{"compound": "monoclinic Y₆Sb₅Se(010)", "space_group": "C2/m", "system": "6.4 Å film", "method": "r2SCAN", "surface formation energy [J/m²]": 1.23}
{"compound": "tetragonal ZrAu₂(110)", "space_group": "I4/mmm", "system": "10.0 Å film", "method": "LDA", "remark": "doubtful: it includes the strain energy of another functional's geometry", "surface formation energy [J/m²]": 1.68}
{"compound": "rhombohedral Y₂NiZnO₆(112̄0)", "space_group": "R3̄", "system": "5.4 Å film", "method": "CHGNet 0.3.0 (machine-learned potential)", "surface formation energy [J/m²]": 0.64}
{"compound": "orthorhombic Ti₃MoPt(001)", "space_group": "Cmcm", "system": "8.8 Å film", "method": "r2SCAN", "surface formation energy [J/m²]": 2.26}
{"compound": "NaLi2LaP2", "space_group": "P-3m1", "system": "(11-20) surface, 10.7 Å film", "method": "PBEsol", "surface formation energy [J/m²]": 0.96}
{"compound": "monoclinic Ag₂Zn₈Ga(001)", "space_group": "C2/m", "system": "6.3 Å film", "method": "PET-OMAD-S (machine-learned potential)", "surface formation energy [J/m²]": 1.12}
{"compound": "Pt2AuZn6", "space_group": "C2/m", "system": "(100) surface, 8.1 Å film", "method": "r2SCAN", "surface formation energy [J/m²]": 1.44}
{"compound": "BaRh4Sn6", "space_group": "I-42m", "system": "(001) surface, 9.6 Å film", "method": "HSE12s", "remark": "doubtful: it includes the strain energy of another functional's geometry", "surface formation energy [J/m²]": 1.02}